Calculated properties

orthorhombic Al₆Re in Cmcm, antisite disorder, degree of long-range order η = 0.00, 1 for perfect order, 0 for a random alloy, no lattice vibrations, isotropic average by r2SCAN + Kubo-Greenwood on PBEsol geometries (remark: not checked against measurements; the perfect host distorts too; the lattice partly rebuilt itself on relaxing; a cell changed shape, which a film might not allow; not fully relaxed) => residual resistivity 150 μΩ cm